Simulation summary

With r2SCAN, we obtain for InAlPSb (space group Cm) a highest zone-centre vibration of the computed cell of 363.6 cm⁻¹.
With HSE06, we obtain for monoclinic MgZnCd3STe4 (space group No. 9) (remark: doubtful: it includes the strain energy of another functional's geometry) an energy of mixing from Mg2Cd3STe4 and Zn2Cd3STe4 in the Imm2 structure of 0.935 meV/atom.
Calculations on the (100) surface plane of tetragonal Pt8In (space group No. 139) (16.8 Å film) with r2SCAN yield a work function of 5.15 eV.
With LDA, we obtain for a neutral Zn-on-Cd antisite defect in tetragonal CdZnSe2 (space group No. 122) (32-atom cell, from the pure elements) a formation energy of -0.19 eV.
Calculations on tetragonal TaPd2 (space group No. 139) with PET-MAD-S 1.6 (machine-learned potential) yield a lowest optical phonon at the zone centre (negative if imaginary) of 128.0 cm⁻¹.
Calculations on the (10-10) surface plane of hexagonal Pd2Sn (space group No. 189) (12.8 Å film) with HSE06 yield a work function of 4.64 eV.
Calculations on trigonal Ba2SrSb2 (space group No. 164) with PBEsol yield a shear modulus (Hill average) of 12.49 GPa, a Young's modulus (Hill average) of 32.78 GPa, an elastic constant C11 of 47.81 GPa, an elastic constant C12 of 26.32 GPa and an elastic constant C13 of 17.30 GPa.
With MACE-MPA-0 (machine-learned potential), we obtain for a neutral Al interstitial in cubic BaAgAlH6 (space group No. 216) (36-atom cell, from the pure elements) a formation energy of 1.01 eV.
Calculations on the (110) surface of Ir3Ni7 (space group C2/m) (10.4 Å film) with v2-sregTM yield a work function of 5.00 eV.
Calculations on monoclinic TiPtS3O (space group No. 8) with HSEsol (remark: doubtful: it includes the strain energy of another functional's geometry) yield an energy of mixing from TiPtO4 and TiPtS4 in the I41md structure of 76.80 meV/atom.
With HSE12+SOC, we obtain for a neutral Se monovacancy (next to 1 Sn and 2 Ti) in a sheet of TiSn2Pt2Se10 (30-atom cell) a calculated widest gap near the Fermi level of 0.657 eV and a calculated gap between filled and empty levels of 0.538 eV.
Calculations on a neutral Ge vacancy (site 2 of 2) in Zr2Ge (space group P31m) (27-atom cell) with r2SCAN yield a density of states within about 0.4 eV of the Fermi level of 0.699 states/eV per atom.
Calculations on the (10-10) surface plane of rhombohedral scandium sesquitelluride (Sc2Te3) (space group No. 148) (8.1 Å film) with vdW-DF3-opt1 yield an electron affinity of 4.75 eV.
With PBEsol, we obtain for Ru at the Ta position in M'-type yttrium orthotantalate (1 in 4) a substitution energy of 7.84 eV.
With r2SCAN, we obtain for the (11-20) surface plane of rhombohedral Sr2PdAl (space group No. 160) (17.4 Å film) a surface energy of 0.64 J/m².
Calculations on Br at the Cl position in orthorhombic SrO6Cl2 (space group No. 43) (1 in 8) with r2SCAN+D4 yield a calculated widest gap near the Fermi level of 5.072 eV and a calculated gap between filled and empty levels of 5.072 eV.